DFT results

compound; space group; method; result
Tl3Ce3FeSe8; R-3m; r2SCAN+rVV10; "n(Fe 3d) per atom summed over filled states 6.1; Fe 3d-band center vs. E_F (occupied states) -4.78 eV; n(Se 4p) per atom summed over filled states 4.6; Se 4p-band center vs. E_F (occupied states) -2.37 eV"
triclinic NbO₂ (niobium(IV) oxide); P1̄; r2SCAN meta-GGA; "n(Nb 4d) per atom summed over filled states 2.9; Nb 4d-band center vs. E_F (occupied states) -5.52 eV; n(O 2p) per atom summed over filled states 4.8; O 2p-band center vs. E_F (occupied states) -6.00 eV"